formula  space group  system  functional  remark  result
(1 0 0) CaMgCu surface  #129  16.9 Å film  HSE06  doubtful: it includes the strain energy of another functional's geometry  surface energy γ 0.76 J/m^2
RbNaMgO2  -  (001)-oriented film, about 9 Å thick (on the ordered crystal's own axes), with Tl for the outermost Rb  r2SCAN  -  ionization potential (IP) 4.15 eV
palmierite-type Ba3Nb2O8  #166  Nb-site Ce (Ce_Nb), 1 in 4  PBEsol  -  total spin moment per cell 1 μB; largest local spin magnetic moment μ_spin 0.232 μB
Sr5Sn3  #69  Sn-site Sb (Sb_Sn) (8-fold site), 1 in 12  SCAN+rVV10  doubtful: it includes the strain energy of another functional's geometry  ΔE_sub -1.02 eV